{"compound": "180° (010) wall between ferroelectric domains of Pca21 orthorhombic HfO2", "system": "with the tetragonal pattern reversed and the polar layers shifted by half a cell, at -2% biaxial strain across the polar axis", "method": "DFT (PBEsol)", "remark": "not checked against measurements", "change in polarization across the wall (with oxygen staying in its cation tetrahedron) [μC/cm²]": 120.9}
{"compound": "180° (010) wall between ferroelectric domains of Pca21 orthorhombic ZrO2", "system": "with the tetragonal pattern reversed and the polar layers in register, which is locally Pbca, strained across the polar axis by 0% along a and -1.5% along b", "method": "DFT (PBEsol)", "remark": "not checked against measurements", "change in polarization across the wall (with oxygen crossing the cation plane) [μC/cm²]": 130.5}
{"compound": "180° domain wall on the (11-20) plane in wurtzite CuI", "system": "armchair inversion domain wall, biaxial strain of -3% normal to the polar axis", "method": "DFT (PBEsol)", "remark": "not checked against measurements", "change in polarization across the wall [μC/cm²]": 58.6}